r2SCAN meta-GGA gives VO(PO4) [C2/c] an electron band mass of 1.20 mₑ.
r2SCAN meta-GGA gives Ba2AgGa3 [Fmmm] an electric field gradient (EFG) V_zz at silver nuclei of 17.9 ×10²¹ V/m² and an EFG asymmetry parameter η at the Ag site of 0.08.
r²SCAN+rVV10 shifted to the HSE06 gap predicts that ordered BiOI0.5Br0.5 [P4mm] has a n(0) of 2.55, a high-frequency dielectric constant ε_∞ of 6.48, a 589 nm refractive index of 2.70, a Δn (long-wavelength limit) of 0.213, a refractive-index anisotropy at 589 nm of 0.259 and a photon energy hν at the 1 per micron onset of direct absorption of 2.99 eV.
r²SCAN+rVV10 gives Ba4AgGaS6 [P21/c] an electric field gradient (EFG) V_zz at silver nuclei of -5.98 ×10²¹ V/m², an EFG asymmetry parameter η at the Ag site of 0.46, an electric field gradient (EFG) V_zz at gallium nuclei of -0.74 ×10²¹ V/m², an EFG asymmetry parameter η at the Ga site of 0.77, a size of the Ga NMR quadrupolar coupling C_Q of 3.06 MHz and a highest pure quadrupole resonance frequency of gallium of 1.68 MHz.